DFT results

[PBEsol] Li3H3N2 (Pm): volume per atom = 8 Å3/atom